MgCd3SSe3(010) (space group Cm), 8.5-Å-thick slab by r2SCAN => specific surface energy 0.38 J m⁻²
TiAuAl (space group I4mm), (110) surface, 10.4 Å film by PBEsol => calculated band gap 0.00 eV
ScFeSi(100) (space group P4/nmm), 9.7-Å-thick slab by r2SCAN (remark: doubtful) => E_vac − EF 4.08 eV
Sn3S4Se2 (space group R3) by r²SCAN+D3(BJ) => hole effective mass (harmonic mean over directions) 1.172 mₑ
CsRb3Cd2Sn2Te8 (space group P222) by PBEsol => E_form -0.62 eV per atom
Cr2CoB2 (space group P4/mbm), neutral B-site vacancy, simulation box of 40 atoms by PBEsol+DMFT => highest long-lived on-site d-electron moment in the paramagnetic (PM) phase 0.676 μ_B, maximum instantaneous local moment of a d shell 2.022 μ_B
Y2S3(010) (space group Pnma), 7.7-Å-thick slab by HSE06 => IP 6.50 eV
BaSr3Zn8Al2Sn6 (space group Fmm2) by HSE06 => volume 23.9 Å³ per atom
TaWMo6 (space group P4/mmm), neutral Mo-site vacancy (site 1 of 3), 32-atom cell, μi = μi(pure element) by PET-MAD-S 1.6 (machine-learned potential) => formation enthalpy 3.58 eV
BaZrO3 (space group I4/mcm) by GW (G₀W₀@r²SCAN) => calculated largest energy gap near the Fermi level 4.758 eV, calculated gap between the highest occupied and lowest unoccupied levels 4.758 eV; vs lab value: BaZrO3 (cubic perovskite, Pm-3m): band gap = 5.3 eV
SnGe2SiSe8 (space group P2), Al substituting for Ge (site 2 of 2), 1 in 8 by HSE06 (remark: doubtful: it includes the strain energy of another functional's geometry) => substitutional energy -0.29 eV
Hf4AlC2Se (space group P-6m2), Te atom occupying a Se lattice site, 1 of 4 replaced by r2SCAN => DOS within ~0.4 eV of EF 0.228 states/eV per atom
1T-HfS2 (space group P-3m1), Rh atom occupying a Hf lattice site, 1 of 9 replaced by MACE-MPA-0+D3(BJ) (machine-learned potential) => substitutional energy 4.58 eV
TaCr2 (space group I4_1/amd) by LDA => DOS within ~0.4 eV of EF 1.097 states/eV per atom
Ba2In2Bi2P (space group C2/m), Sb atom occupying a Bi lattice site, 1 of 8 replaced by HSE06 => substitutional energy -0.06 eV
SrMgAu2Ge2 (space group P-3m1), (11-20) surface, 11.1 Å film by LDA => calculated band gap 0.00 eV
LaBiO4 (space group P2_1/c), Ge atom occupying a Bi lattice site, 1 of 4 replaced by r²SCAN+D3(BJ)-ATM => cell spin magnetic moment 1 μ_B, largest on-site spin moment 0.619 μ_B
Mn3FeB4 (space group Pc) by MACE-MPA-0 (machine-learned potential) => E_form -0.52 eV per atom
YMn2Si (space group R3m), neutral Mn-site vacancy (site 2 of 2), simulation box of 32 atoms by optPBE-vdW => DOS within ~0.4 eV of EF 0.842 states/eV per atom, spin polarization around the Fermi energy -1.96 %, cell spin magnetic moment 4.184 μ_B, largest on-site spin moment 1.515 μ_B
Ti2Pd5 (space group C2/c) by PBEsol => ΘD (elastic) 325.2 K
ZrCuGe (space group I4/mmm), In substituting for Ge, 1 in 10 by LDA => DOS within ~0.4 eV of EF 0.392 states/eV per atom
SrMg3Cu (space group P2_1/m) by PBEsol => DOS within ~0.4 eV of EF 0.542 states/eV per atom
HfZrTaSe6 (space group P3m1), Nb atom occupying a Ta lattice site, 1 of 4 replaced by rVV10 => substitutional energy -0.20 eV
K2PdF3Br(010) (space group Amm2), 14.8-Å-thick slab by HSE06 => IP 5.57 eV
IrCu2 (space group P-3m1) by PET-OMat-S (machine-learned potential) => bulk elastic modulus 202 GPa
SrLaPd2As2(11-20) (space group P-3m1), 8.6-Å-thick slab by PBEsol => DOS within ~0.2 eV of EF 0.811 states/eV per atom
Bi2S2Te (space group R-3m), 2D sheet, 3 ML by rVV10 => cleavage energy 0.40 J m⁻²
Hf3NbTi2C6 (space group C2/m), neutral Hf-on-Ti antisite defect, simulation box of 24 atoms by PBEsol => DOS within ~0.4 eV of EF 0.203 states/eV per atom
MnPtS2O8 (space group C2/m) by HSE06 => largest on-site spin moment 4.568 μ_B
ZrCoSi (space group P4/nmm), (100) surface, 16.7 Å film by MACE-MPA-0 (machine-learned potential) => specific surface energy 2.40 J m⁻²
Nb5BGe3 (space group P63/mcm), Sb substituting for Ge, 8.33% Sb by r²SCAN-L => DOS within ~0.4 eV of EF 0.520 states/eV per atom
LaRuNAs(100) (space group P4/nmm), 6.1-Å-thick slab by BLYP => E_vac − EF 2.74 eV